Computed values

compound, symmetry, system, theory, remark, result, experiment
orthorhombic Co3Cu2, "Immm, orthorhombic", -, MACE-MPA-0 (machine-learned potential), without LO-TO splitting, highest phonon wavenumber at q = 0 (without LO–TO splitting) 234 cm-1, -
trigonal In5GaN6(10-10) slab, "P31m, trigonal", slab thickness = 5.2 Å, optB88-vdW, -, ionization potential 5.3 eV, -
rhombohedral GdInN2, "R-3m, rhombohedral", -, PBE, -, volume 14 Å³ per atom, -
rhombohedral ordered InP0.5As0.5(11-20) slab, "R3m, rhombohedral", slab thickness = 6.3 Å, PBEsol, -, conduction band minimum below the vacuum level 4.6 eV, -
C14 TaCo2, -, "Fe incorporated on the Co sublattice (Fe(Co)) (site 2 of 2), with 12.5% iron", PBEsol, -, "a-axis lattice constant 4.705 Å; c 7.642 Å; ⟨d_NN⟩ (dopant site, 6-fold coordination) 2.344 Å; change in average atomic volume 0.253 %", -
ZB gallium arsenide, -, -, GFN1-xTB (tight binding), -, "speed of sound (longitudinal, polycrystalline) 4.279 km s⁻¹; transverse elastic wave velocity in the polycrystal 2.292 km s⁻¹; elastic Debye temperature θ_D 263.8 K", "longitudinal speed of sound = 5.24 km/s, transverse speed of sound = 3.35 km/s (single crystal, 300 K, piezoelectrically active shear mode), Debye temperature = 360 K (zinc blende, calorimetric)"
trigonal FeCo2(11-20) slab, "P-3m1, trigonal", slab thickness = 6.2 Å, LDA, doubtful: it includes the strain energy of another functional's geometry, γ_surf 3.1 J/m^2, -
HfZr7C2N6, Pm, -, r2SCAN, -, formation energy from the elements -1.8 eV/atom, -
2H-NbS2, P63/mmc, -, vdW-DF-C09, -, "near-Fermi-level density of states (DOS, window half-width ≈ 0.2 eV) 0.875 states/eV per atom", -
D023-ZrGa3(1 0 0) slab, "I4/mmm, tetragonal", slab thickness = 10.0 Å, r2SCAN, -, workfunction 4.1 eV, -
KSbO3, R-3, "Mo substituting for Sb, 1 in 8", PBE, -, total magnetization of the cell 1 μB, -
3R-tungsten disulfide, -, "2D sheet, 3L", PBE+D3(BJ), -, cleavage energy E_cl 0.6 J/m^2, -
C49 zirconium disilicide, -, "neutral Si vacancy (V(Si)) (next to 2 Si and 6 Zr), Si-rich case, periodic cell with 30 atoms", PET-OMAD-S (machine-learned potential), -, formation enthalpy 1.3 eV, -
tetragonal SrSnP, "P4/nmm, tetragonal", "Sb incorporated on the Sn sublattice (Sb(Sn)), with 25% antimony", LAK, doubtful, "near-Fermi-level density of states (DOS, window half-width ≈ 0.4 eV) 0.233 states/eV per atom", -
monoclinic Fe3Pt6Ni2Ag, "C2/m, monoclinic", -, r2SCAN, -, volume 14 Å³ per atom, -
tetragonal RuIrCo3, "I4mm, tetragonal", -, MACE-MPA-0 (machine-learned potential), -, lowest q = 0 optical phonon frequency ν_opt (minus sign if imaginary) 105.6 cm-1, -